DFT results

| crystal | space group | case | method | E$_{form}$ [eV] |
|---|---|---|---|---|
| orthorhombic GeNV$_3$ | Cmcm, No. 63 | neutral nitrogen vacancy defect (Va$_\text{N}$), in the nitrogen-rich limit | GGA-PBEsol | 3.22 |
| CaRh2Sn2 | P4/nmm | neutral Ca vacancy, Ca-rich | r²SCAN | 3.31 |
| orthorhombic B$_2$N$_3$Th$_3$ | Cmmm, No. 65 | neutral nitrogen vacancy defect (VN), in the nitrogen-rich limit | r²SCAN | 4.11 |
| tetragonal Ga$_4$GeSb$_2$Te | I-42m, No. 121 | neutral tellurium vacancy defect (VTe), in the tellurium-rich limit | r2SCAN+rVV10 | 3.39 |